[DFT (r2SCAN)] tetragonal F7K2Mn2Rb (I4/mmm, no. 139), Al-for-Mn substitution (AlMn), site fraction 1/4 (remark: not the ground state; doubtful: the moment doesn't fit the electron count, so bands are partly filled on this k-mesh): total magnetic moment per cell = 14.59 μ_B, highest spin moment of any atom = 4.379 μ_B
[DFT (PBEsol)] Ga3Al3P4As2 (Pm), Sn substituting for As (next to 1 Al and 3 Ga), 1 in 4 (remark: doubtful): total magnetic moment per cell = 0.088 μ_B, highest spin moment of any atom = 0.015 μ_B
[hybrid DFT (HSE06)] tetragonal La2O2Pd (I4/mmm, no. 139), Gd-for-La substitution (GdLa), site fraction 1/10 (remark: doubtful): total magnetic moment per cell = 7.5 μ_B, highest spin moment of any atom = 6.948 μ_B
[MS0] trigonal LiNbO3, K-for-Nb substitution (KNb), with 12.5% potassium: total magnetic moment per cell = 4 μ_B, highest spin moment of any atom = 0.728 μ_B
[SCAN] monoclinic Al2N3Sc (Cm, no. 8), C-for-N substitution (CN) (site 2 of 6), with 8.33% carbon: total magnetic moment per cell = 1 μ_B, highest spin moment of any atom = 0.324 μ_B
[DFT (r2SCAN)] triclinic In2S2Se2Zn (P1, no. 1), Ni-for-Zn substitution (NiZn), site fraction 1/5: total magnetic moment per cell = 2 μ_B, highest spin moment of any atom = 1.423 μ_B
[r2SCAN+D4] trigonal ordered In0.375Ga0.625Sb (P3m1, no. 156), neutral In vacancy (VIn) (site 3 of 3), periodic cell with 48 atoms (remark: doubtful: the moment doesn't fit the electron count, so bands are partly filled on this k-mesh): total magnetic moment per cell = 0.556 μ_B, highest spin moment of any atom = 0.124 μ_B
[r2SCAN+rVV10] AgCl3Co, neutral Co vacancy (VCo) in a sheet, periodic cell with 20 atoms (remark: not the ground state): total magnetic moment per cell = 11 μ_B, highest spin moment of any atom = 2.726 μ_B
[r2SCAN+rVV10] BaH5O3Cl (P4/nmm), Y substituting for Ba, 1 in 4: total magnetic moment per cell = 0.949 μ_B, highest spin moment of any atom = 0.360 μ_B
[DFT-LDA] monoclinic Mg3S7Zn4 (Cm, no. 8), neutral Zn vacancy (VZn) (site 3 of 4), periodic cell with 42 atoms (remark: doubtful: the moment doesn't fit the electron count, so bands are partly filled on this k-mesh): total magnetic moment per cell = 1.718 μ_B, highest spin moment of any atom = 0.295 μ_B
[DFT-LDA] orthorhombic GeO2 (Ama2, no. 40), Bi-for-Ge substitution (BiGe), site fraction 1/12: total magnetic moment per cell = 1 μ_B, highest spin moment of any atom = 0.270 μ_B
[DFT (r2SCAN)] monoclinic Cl2O5Sb4 (P21/c, no. 14), Te-for-Cl substitution (TeCl), site fraction 1/8: total magnetic moment per cell = 1 μ_B, highest spin moment of any atom = 0.430 μ_B
[BLYP+D3(BJ)] monoclinic Ga4MgO8Zn (C2/m, no. 12), Cd-for-Ga substitution (CdGa) (4-fold site), site fraction 1/8: total magnetic moment per cell = 1 μ_B, highest spin moment of any atom = 0.246 μ_B
[r2SCAN+rVV10] cubic AlMn (Pm-3m, no. 221), Ti-for-Mn substitution (TiMn), site fraction 1/16 (remark: doubtful): total magnetic moment per cell = 50.11 μ_B
[DFT (PBEsol)] orthorhombic AgBaLaS3 (Cmcm, no. 63), Bi-for-S substitution (BiS) (5-fold site), site fraction 1/18: total magnetic moment per cell = 1 μ_B, highest spin moment of any atom = 0.275 μ_B
[LAK] orthorhombic AsIn3P2 (Pmm2, no. 25), neutral antisite In on the As sublattice (InAs), periodic cell with 24 atoms (remark: doubtful: the moment doesn't fit the electron count, so bands are partly filled on this k-mesh): total magnetic moment per cell = 0.779 μ_B, highest spin moment of any atom = 0.136 μ_B
[r2SCAN+D3(BJ)] monoclinic O13Rb2Ti6 (C2/m, no. 12), neutral O vacancy (VO) (site 3 of 7), periodic cell with 42 atoms: total magnetic moment per cell = 2 μ_B, highest spin moment of any atom = 0.347 μ_B
[DFT (r2SCAN)] BeLa3CrS7 (P63), neutral S vacancy (site 2 of 3), 24-atom cell (remark: not the ground state): total magnetic moment per cell = 8 μ_B, highest spin moment of any atom = 3.396 μ_B
[r2SCAN+D3(BJ)] monoclinic O4Rb2Zn3 (C2/c, no. 15), neutral Zn vacancy (VZn) (site 2 of 2), periodic cell with 36 atoms: total magnetic moment per cell = 2 μ_B, highest spin moment of any atom = 0.363 μ_B
[DFT (PBEsol)] trigonal C2Hf5N4V (P3m1, no. 156), neutral antisite N on the C sublattice (N_C) (next to 3 Hf and 3 V), periodic cell with 48 atoms (remark: doubtful): total magnetic moment per cell = 0.183 μ_B
[hybrid DFT (HSE06)] tetragonal Cu2S4SiSr (I-42m, no. 121), In-for-Si substitution (InSi), site fraction 1/4 (remark: doubtful): total magnetic moment per cell = 0.250 μ_B, highest spin moment of any atom = 0.015 μ_B
[LAK] tetragonal Co5Sb5Ta4 (I-4, no. 82), neutral Ta vacancy (VTa), periodic cell with 28 atoms: total magnetic moment per cell = 3 μ_B, highest spin moment of any atom = 1.224 μ_B
[rMS-RPBEl] tetragonal Al5NP4 (I-4, no. 82), neutral Al vacancy (VAl) (next to 1 N), periodic cell with 30 atoms: total magnetic moment per cell = 0.998 μ_B, highest spin moment of any atom = 0.221 μ_B
[DFT (r2SCAN)] scheelite-type GeHfO4, Au-for-Ge substitution (AuGe), site fraction 1/4: total magnetic moment per cell = 1 μ_B, highest spin moment of any atom = 0.367 μ_B